Crystal, Theory, Remark, Reaction enthalpy at 298 K [eV]
the reaction MoH2Cp2(g) + 4 H2(g) → Mo(s) + 5 C2H4(g), ωB97M-V with measured sublimation enthalpies, this method missed its lab check, -0.51
the reaction Rh(CH2CHCHCH2)Cp(g) + 1/4 CH3OH(g) → Rh(s) + CpH(g) + CH2CHCHCH2(g) + 1/4 CO(g), ωB97M(2) with measured sublimation enthalpies, the same calculation in ωB97M-V missed its lab check, 0.50